Computed values

* α-cristobalite SiO2(101) with a single-silanol density of 4.9 nm⁻², reaction O-Al(OiPr)2* + H2O → O-Al(OH)(OiPr)* + iPrOH (co-reactant's ligand exchange; following O-H* + Al(OiPr)3 → O-Al(OiPr)2* + iPrOH; the grafted Al is bonded to one O and one OH of the surface), slab area 1.63 nm² per cell: r2SCAN+rVV10 computed gap between the highest occupied and lowest unoccupied levels of the unreacted thin slab (surface states included) 5.55 eV, computed E_LUMO − E_HOMO of the thin slab in the TS configuration (surface states counted) 5.23 eV, computed thin-slab band gap including surface states after the reaction and removal of any gaseous product 5.46 eV